DFT results

crystal; symmetry; functional; result
HfCoBC; P4/nmm, no. 129; r²SCAN; "ε_2 at 0.5 eV excluding the intraband (Drude) term 30; ε_2 at 0.75 eV excluding the intraband (Drude) term 31; ε_2 at 1 eV excluding the intraband (Drude) term 31; ε_2 at 1.25 eV excluding the intraband (Drude) term 33; ε_2 at 1.5 eV excluding the intraband (Drude) term 30; ε_2 at 2 eV excluding the intraband (Drude) term 21"
Ti4MnCo5; P4/mmm; r²SCAN; "ε_2 at 0.5 eV excluding the intraband (Drude) term 43; ε_2 at 0.75 eV excluding the intraband (Drude) term 23; ε_2 at 1 eV excluding the intraband (Drude) term 17; ε_2 at 1.25 eV excluding the intraband (Drude) term 17; ε_2 at 1.5 eV excluding the intraband (Drude) term 18; ε_2 at 2 eV excluding the intraband (Drude) term 21"
La2GeSi2; C2/m, no. 12; r²SCAN; "ε_2 at 0.5 eV excluding the intraband (Drude) term 77; ε_2 at 0.75 eV excluding the intraband (Drude) term 54; ε_2 at 1 eV excluding the intraband (Drude) term 39; ε_2 at 1.25 eV excluding the intraband (Drude) term 29; ε_2 at 1.5 eV excluding the intraband (Drude) term 24; ε_2 at 2 eV excluding the intraband (Drude) term 17"
La4Si2Sb; I-42d; r²SCAN; "ε_2 at 0.5 eV excluding the intraband (Drude) term 19; ε_2 at 0.75 eV excluding the intraband (Drude) term 11; ε_2 at 1 eV excluding the intraband (Drude) term 21; ε_2 at 1.25 eV excluding the intraband (Drude) term 23; ε_2 at 1.5 eV excluding the intraband (Drude) term 18; ε_2 at 2 eV excluding the intraband (Drude) term 13"
Zn3In4; P6/mmm, no. 191; r²SCAN; "ε_2 at 3 eV excluding the intraband (Drude) term 5.7; ε_2 at 5 eV excluding the intraband (Drude) term 1.1"
La4Ni; I4/m, no. 87; r²SCAN; "ε_2 at 3 eV excluding the intraband (Drude) term 11; ε_2 at 5 eV excluding the intraband (Drude) term 4.0"
Sn2TeSe; R3m, no. 160; r²SCAN+rVV10; "ε_2 at 0.5 eV excluding the intraband (Drude) term 0.00; ε_2 at 0.75 eV excluding the intraband (Drude) term 0.08; ε_2 at 1 eV excluding the intraband (Drude) term 8.1; ε_2 at 1.25 eV excluding the intraband (Drude) term 14; ε_2 at 1.5 eV excluding the intraband (Drude) term 12; ε_2 at 2 eV excluding the intraband (Drude) term 19"
PdCu2Zn5; I4/mmm, no. 139; r²SCAN; "ε_2 at 0.5 eV excluding the intraband (Drude) term 92; ε_2 at 0.75 eV excluding the intraband (Drude) term 35; ε_2 at 1 eV excluding the intraband (Drude) term 17; ε_2 at 1.25 eV excluding the intraband (Drude) term 10; ε_2 at 1.5 eV excluding the intraband (Drude) term 7.3; ε_2 at 2 eV excluding the intraband (Drude) term 7.1"
LaPd2In; P63/mmc; r²SCAN; "ε_2 at 0.5 eV excluding the intraband (Drude) term 72; ε_2 at 0.75 eV excluding the intraband (Drude) term 34; ε_2 at 1 eV excluding the intraband (Drude) term 20; ε_2 at 1.25 eV excluding the intraband (Drude) term 14; ε_2 at 1.5 eV excluding the intraband (Drude) term 13; ε_2 at 2 eV excluding the intraband (Drude) term 5.9"
YZrRu2; P4/mmm; r²SCAN; "ε_2 at 3 eV excluding the intraband (Drude) term 16; ε_2 at 5 eV excluding the intraband (Drude) term 11"
Y5ZrRh6; Immm, no. 71; r²SCAN; "ε_2 at 3 eV excluding the intraband (Drude) term 9.6; ε_2 at 5 eV excluding the intraband (Drude) term 8.9"
Sr2In7Ge; P-4m2; r²SCAN; "ε_2 at 0.5 eV excluding the intraband (Drude) term 42; ε_2 at 0.75 eV excluding the intraband (Drude) term 35; ε_2 at 1 eV excluding the intraband (Drude) term 30; ε_2 at 1.25 eV excluding the intraband (Drude) term 20; ε_2 at 1.5 eV excluding the intraband (Drude) term 28; ε_2 at 2 eV excluding the intraband (Drude) term 23"
La2Mg2In3; Cmcm, no. 63; r²SCAN; "ε_2 at 3 eV excluding the intraband (Drude) term 9.7; ε_2 at 5 eV excluding the intraband (Drude) term 6.6"
HfTiMoNi; F-43m, no. 216; r²SCAN; "ε_2 at 0.5 eV excluding the intraband (Drude) term 90; ε_2 at 0.75 eV excluding the intraband (Drude) term 72; ε_2 at 1 eV excluding the intraband (Drude) term 72; ε_2 at 1.25 eV excluding the intraband (Drude) term 48; ε_2 at 1.5 eV excluding the intraband (Drude) term 36; ε_2 at 2 eV excluding the intraband (Drude) term 23"
ScCuSi; P-62m, no. 189; r²SCAN; "ε_2 at 3 eV excluding the intraband (Drude) term 16; ε_2 at 5 eV excluding the intraband (Drude) term 8.8"
Ba3Au4Zn7; C2/m, no. 12; r²SCAN; "ε_2 at 0.5 eV excluding the intraband (Drude) term 75; ε_2 at 0.75 eV excluding the intraband (Drude) term 54; ε_2 at 1 eV excluding the intraband (Drude) term 39; ε_2 at 1.25 eV excluding the intraband (Drude) term 28; ε_2 at 1.5 eV excluding the intraband (Drude) term 24; ε_2 at 2 eV excluding the intraband (Drude) term 15"
RhPtAuIn; F-43m; r²SCAN; "ε_2 at 0.5 eV excluding the intraband (Drude) term 17; ε_2 at 0.75 eV excluding the intraband (Drude) term 41; ε_2 at 1 eV excluding the intraband (Drude) term 33; ε_2 at 1.25 eV excluding the intraband (Drude) term 24; ε_2 at 1.5 eV excluding the intraband (Drude) term 27; ε_2 at 2 eV excluding the intraband (Drude) term 18"
CaLaNi4Si2; P-6m2, no. 187; r²SCAN; "ε_2 at 0.5 eV excluding the intraband (Drude) term 34; ε_2 at 0.75 eV excluding the intraband (Drude) term 32; ε_2 at 1 eV excluding the intraband (Drude) term 19; ε_2 at 1.25 eV excluding the intraband (Drude) term 17; ε_2 at 1.5 eV excluding the intraband (Drude) term 14; ε_2 at 2 eV excluding the intraband (Drude) term 11"
CrMn6P4; P-6m2; r²SCAN; "ε_2 at 3 eV excluding the intraband (Drude) term 14; ε_2 at 5 eV excluding the intraband (Drude) term 8.9"
La4As2TeS; Imma, no. 74; r²SCAN+rVV10; "ε_2 at 3 eV excluding the intraband (Drude) term 5.2; ε_2 at 5 eV excluding the intraband (Drude) term 7.8"
Y3Se2S2; C2/m, no. 12; r²SCAN+rVV10; "ε_2 at 0.5 eV excluding the intraband (Drude) term 3.9; ε_2 at 0.75 eV excluding the intraband (Drude) term 4.3; ε_2 at 1 eV excluding the intraband (Drude) term 2.4; ε_2 at 1.25 eV excluding the intraband (Drude) term 3.2; ε_2 at 1.5 eV excluding the intraband (Drude) term 2.0; ε_2 at 2 eV excluding the intraband (Drude) term 0.64"
niobium indium carbide; R-3m, no. 166; r²SCAN; "ε_2 at 3 eV excluding the intraband (Drude) term 19; ε_2 at 5 eV excluding the intraband (Drude) term 12"
Sc2RhPt; P4/mmm, no. 123; r²SCAN; "ε_2 at 0.5 eV excluding the intraband (Drude) term 58; ε_2 at 0.75 eV excluding the intraband (Drude) term 34; ε_2 at 1 eV excluding the intraband (Drude) term 16; ε_2 at 1.25 eV excluding the intraband (Drude) term 9.4; ε_2 at 1.5 eV excluding the intraband (Drude) term 8.6; ε_2 at 2 eV excluding the intraband (Drude) term 7.3"
La4GeSe3; I4/mmm, no. 139; r²SCAN+rVV10; "ε_2 at 0.5 eV excluding the intraband (Drude) term 10; ε_2 at 0.75 eV excluding the intraband (Drude) term 5.9; ε_2 at 1 eV excluding the intraband (Drude) term 3.1; ε_2 at 1.25 eV excluding the intraband (Drude) term 4.3; ε_2 at 1.5 eV excluding the intraband (Drude) term 5.8; ε_2 at 2 eV excluding the intraband (Drude) term 6.0"
La6RuRh2Pd; R3, no. 146; r²SCAN; "ε_2 at 0.5 eV excluding the intraband (Drude) term 46; ε_2 at 0.75 eV excluding the intraband (Drude) term 33; ε_2 at 1 eV excluding the intraband (Drude) term 31; ε_2 at 1.25 eV excluding the intraband (Drude) term 29; ε_2 at 1.5 eV excluding the intraband (Drude) term 25; ε_2 at 2 eV excluding the intraband (Drude) term 19"
Ca4RhN; C2/c, no. 15; r²SCAN; "ε_2 at 0.5 eV excluding the intraband (Drude) term 42; ε_2 at 0.75 eV excluding the intraband (Drude) term 16; ε_2 at 1 eV excluding the intraband (Drude) term 9.9; ε_2 at 1.25 eV excluding the intraband (Drude) term 8.6; ε_2 at 1.5 eV excluding the intraband (Drude) term 8.8; ε_2 at 2 eV excluding the intraband (Drude) term 8.8"
Pt5CuZn4; P4/mmm, no. 123; r²SCAN; "ε_2 at 3 eV excluding the intraband (Drude) term 10; ε_2 at 5 eV excluding the intraband (Drude) term 5.9"
Sc6CoRu; I4/mmm; r²SCAN; "ε_2 at 0.5 eV excluding the intraband (Drude) term 47; ε_2 at 0.75 eV excluding the intraband (Drude) term 32; ε_2 at 1 eV excluding the intraband (Drude) term 30; ε_2 at 1.25 eV excluding the intraband (Drude) term 22; ε_2 at 1.5 eV excluding the intraband (Drude) term 16; ε_2 at 2 eV excluding the intraband (Drude) term 16"
Ti6IrTe2; P-62m, no. 189; r²SCAN; "ε_2 at 0.5 eV excluding the intraband (Drude) term 61; ε_2 at 0.75 eV excluding the intraband (Drude) term 45; ε_2 at 1 eV excluding the intraband (Drude) term 43; ε_2 at 1.25 eV excluding the intraband (Drude) term 37; ε_2 at 1.5 eV excluding the intraband (Drude) term 29; ε_2 at 2 eV excluding the intraband (Drude) term 23"
SrCaAl4; F-43m, no. 216; r²SCAN; "ε_2 at 0.5 eV excluding the intraband (Drude) term 76; ε_2 at 0.75 eV excluding the intraband (Drude) term 38; ε_2 at 1 eV excluding the intraband (Drude) term 28; ε_2 at 1.25 eV excluding the intraband (Drude) term 17; ε_2 at 1.5 eV excluding the intraband (Drude) term 24; ε_2 at 2 eV excluding the intraband (Drude) term 15"
YbIr2Si2; I4/mmm; r²SCAN; "ε_2 at 0.5 eV excluding the intraband (Drude) term 45; ε_2 at 0.75 eV excluding the intraband (Drude) term 37; ε_2 at 1 eV excluding the intraband (Drude) term 26; ε_2 at 1.25 eV excluding the intraband (Drude) term 22; ε_2 at 1.5 eV excluding the intraband (Drude) term 22; ε_2 at 2 eV excluding the intraband (Drude) term 13"
Y2NS; R-3m; r²SCAN; "ε_2 at 0.5 eV excluding the intraband (Drude) term 0.02; ε_2 at 0.75 eV excluding the intraband (Drude) term 14; ε_2 at 1 eV excluding the intraband (Drude) term 8.3; ε_2 at 1.25 eV excluding the intraband (Drude) term 7.5; ε_2 at 1.5 eV excluding the intraband (Drude) term 9.4; ε_2 at 2 eV excluding the intraband (Drude) term 3.0"